Computed values

HSE06 hybrid DFT run on Ba5P4(0 0 1) slab (No. 64), d_slab = 8.3 Å finished: ionization potential = 2.40 eV
DFT (PBEsol) run on CsAsF4 (C2), (100) surface, 19.0 Å film finished: ionization potential = 6.88 eV